Calculated properties

Task: estimate the DFT-PBEsol result for the (100) surface of Nb2WRuN3 (Imm2) (10.5 Å film).
Answer: E_surf 1.6 J/m^2

Task: estimate the SevenNet-l3i5 (machine-learned potential) result for the (010) surface plane of orthorhombic dinickel germanide (7.6-Å-thick slab).
Answer: E_surf 1.4 J/m^2